Calculated properties

gaseous GeO2⁻, doublet, anion of: germanium dioxide by ωB97X-D3(BJ) → zero-point energy 0.120 eV
N2H4 adsorbed on θ-TaN(0001), with a full layer of NH in the places of the next N, coverage 1.12 per nm², intact by vdW-DF2 (remark: not checked against measurements; an idealized termination) → adsorption energy (negative if bound) -0.30 eV
amorphous MoO3 with 4.1 OH per nm² (a model of molybdenum's native oxide), reaction O-H* + Hf(NMe2)4 → O-Hf(NMe2)3* + HNMe2 (Hf(NMe2)4 = tetrakis(dimethylamido)hafnium) at a full inhibitor layer of aniline (bound by aniline + OH* → C6H6N* + H2O; 2.7 per nm²), 1.46 nm² cell, gas at 10 Pa by transition-state theory on rev-vdW-DF2//r²SCAN+rVV10 (remark: not checked against measurements; a structure isn't fully relaxed; from a constrained structure, not a true saddle; its electronic state is in doubt; one patch of a glass that a learned potential made; with estimated vibrations) → log10 of the net rate per site in s⁻¹, ignoring competing reactions (150 °C) -1.8, log10 of the net rate per site in s⁻¹, ignoring competing reactions (250 °C) -1.9, log10 of the net rate per site in s⁻¹, ignoring competing reactions (350 °C) -2.1
t-phase ZrO₂ (P42/nmc) with 6.25% Er (cation-site basis) and 1.56% compensating O vacancies (O-site basis), Zr₃₀Er₂O₆₃ SQS supercell, one configuration, matched to the polar phase's (111) plane at -2% biaxial strain, own lowest-energy orientation by LDA (remark: not checked against measurements; 4f levels left out) → calculated band gap (counting any defect levels) 3.88 eV
methylated amorphous SiO₂ with 2.8 × 10¹⁴ Si-CH₃/cm² and 1.4 × 10¹⁴ OH/cm² (SiOCH model), pivalic acid adsorbed, 1.45 nm² periodic slab, gas held at 10 Pa by transition-state theory on ωB97M-V//r²SCAN+rVV10 (remark: not checked against measurements; one patch of a glass that a learned potential made; the slab may have a lower form) → log10 of the equilibrium fractional coverage by the intact molecule, ignoring reactions (250 °C) -5.5
Al at the coincidence boundary between Cu (001) and TiN (001), one solute per 0.83 nm² of interface, lattice-matched at 13:9 surface cells with a 33.7° twist, mismatch strain of 1.5% and 1.5% taken up by TiN by PBEsol (remark: the same calculation in r2SCAN missed its lab check; an idealized interface, with no sites tried inside the TiN) → Rice-Wang change in the work of separation per solute atom (negative if embrittling) (solute on the TiN fracture surface) 2.02 eV
adsorbed SiF₂ on Si-terminated TaSi₂(10-12) by rev-vdW-DF2 (remark: this method missed its lab check) → adsorption energy (negative if bound) -1.74 eV, formation energy (against HF(g), SiH4(g) and H2(g)) -2.83 eV
YCI (space group C2/m, no. 12), structure optimized with r2SCAN, axes chosen so that c > a > b by r²SCAN + Boltzmann transport with a constant relaxation time (remark: this method missed its lab check on Hall coefficients for a constant mean free path; without dispersion, so weakly bound layers or chains may lie too far apart; so anisotropic that a polycrystal's value can lie far from the mean; numerically unsure, as it hardly conducts in one direction) → ordinary weak-field Hall coefficient at 295 K (negative if electron-like) (averaged over directions) 13.3 ×10⁻¹⁰ m³/C
dissociation of adsorbed MoNBr₂ into adsorbed MoNBr and Br on Mo/N-terminated β-Mo₂N(001) by harmonic transition-state theory on RPBE//rev-vdW-DF2 (remark: the saddle has no imaginary mode on a rigid slab; an earlier saddle may be higher) → log10 of the forward rate constant in s⁻¹ (200 °C) 7.8, log10 of the forward rate constant in s⁻¹ (300 °C) 8.7, log10 of the forward rate constant in s⁻¹ (400 °C) 9.3, log10 of the backward rate constant in s⁻¹ (300 °C, per site at unit coverages) 5.4
reaction RhBr(CO)₃(g) + e⁻ → Rh(CO)₃(g) + Br⁻(g) by PBE0-D3(BJ)//ωB97X-D3(BJ) (remark: not checked against measurements) → thermochemical threshold energy at 0 K -0.08 eV
reaction Al(CH3CH(CH2)CH3)(N(CH3)2)* → Al(CH3CH(CH2)CH3)* + N(CH3)2* on Al-terminated γ-TiAl(110) by harmonic transition-state theory on rev-vdW-DF2 (remark: this method missed its lab check on barriers) → log10 of the forward rate constant in s⁻¹ (200 °C) 5.4, log10 of the forward rate constant in s⁻¹ (300 °C) 6.8, log10 of the forward rate constant in s⁻¹ (400 °C) 7.8, log10 of the backward rate constant in s⁻¹ (300 °C, per site at unit coverages) 8.5
wet-etch step in which aqueous HF₂⁻ breaks the Si-O bond of SiF₂-O in a SiF₂O(SiH₂O) ring model of strained SiO₂, plus 3 explicit H2O, etchant conc. 1 M, proceeding associatively on a path other than the lowest found by DLPNO-CCSD(T)/CBS//B3LYP-D4 plus ωB97M-V/SMD solvation (remark: this method missed its lab check; rough, as a constrained structure stands in for a saddle) → Gibbs energy barrier at 25 °C (largest rise from the reactants or any minimum reached first) 34.5 kJ/mol